Cr5AlC4 (P6_3/mmc)
functional: r²SCAN
remark: the magnetic order is undecided
net spin moment: 0.20 μ_B/atom

Th2GaSi3 (Imm2)
functional: r²SCAN
net spin moment: 0.00 μ_B/atom

niobium diarsenide (NbAs2) (C2/m), compare: mixture
functional: LDA against the same mixture relaxed again
LDA energy relative to the mixture of competing phases: -89 meV per atom

cristobalite-type BAsO4 (I-4)
functional: diffusion Monte Carlo on cohesion (with LDA's fixed nodes, against r2SCAN)
DMC correction to the cohesive energy: 0.04 eV atom⁻¹

VN2O7 (Pbca), spin polarisation off
functional: r2SCAN+U+rVV10
atomic volume: 13.6 Å³ per atom

Rb2N2Cl (Pmmm)
functional: r²SCAN
net spin moment: 0.00 μ_B/atom

FeAl2Ge (Amm2)
functional: r²SCAN
formation energy per atom: -0.04 eV atom⁻¹

TiTaMoAu (P4/nmm)
functional: a learned potential, on a structure that the potential relaxed and DFT didn't
mean atomic volume of the structure optimised with a machine-learned potential and not with DFT: 16.51 Å³ per atom
energy of formation ΔEf from a machine-learned interatomic potential at the geometry optimized with that potential rather than DFT: -0.236 eV atom⁻¹
ΔE_MLIP vs. competing phases (MLIP-relaxed, not DFT-relaxed): 80 meV per atom